Computed values

Calculations on Ca2CoPt3 (space group C2/m) with r²SCAN yield a bulk modulus of 127 GPa.
Calculations on tetragonal Na2CuPS4 (space group No. 121) with PET-OMat-S (machine-learned potential) (remark: doubtful: the cell is unstable against strain in DFT) yield an elastic constant C11 of 49.80 GPa, an elastic constant C12 of 36.66 GPa, an elastic constant C13 of 29.02 GPa, an elastic constant C33 of 79.23 GPa and an elastic constant C44 of -67.17 GPa.
Calculations on cubic LuPd2Sn (space group No. 225) (+0.75% shear, axes [001] and [110]) with MACE-MPA-0 (machine-learned potential) (remark: without LO-TO splitting) yield a highest zone-center phonon frequency of 136 cm-1.
With HSE, we obtain for half-Heusler HfIrSb (space group No. 216) a calculated smallest direct gap of 1.848 eV, a hole mass (harmonic mean over directions) of 0.296 m_e, a shear modulus (Hill average) of 85.03 GPa, a Young's modulus (Hill average) of 219.8 GPa, an elastic constant C11 of 280.3 GPa and an elastic constant C12 of 124.4 GPa.
Calculations on tetragonal NbRuRhAl (space group No. 99) with GGA-PBEsol yield a formation energy of -0.62 eV/atom.
With AM05, we obtain for rhombohedral HgSnCl6 (space group No. 148) (remark: doubtful: it includes the strain energy of another functional's geometry) a formation energy of -0.71 eV/atom.
Calculations on orthorhombic TaIr (space group No. 65) (at the lattice parameters of VIr) with MACE-MPA-0 (machine-learned potential) (remark: without LO-TO splitting) yield a highest zone-center phonon frequency of 259 cm-1.
With r²SCAN, we obtain for NaAg2TiF7 (space group Cm) a mean electron effective mass of 1.00 m_e.